Calculated properties

GaN (P63mc), wurtzite structure, in biaxial tension in (11-20), equal strains in the plane, free along its normal by PBEsol (remark: not checked against measurements; in r2SCAN an instability sets in before the peak) → theoretical strength σ$_{th}$ under biaxial loading (first maximum of true stress vs. strain) 33.4 GPa, biaxial engineering strain at peak stress 16 %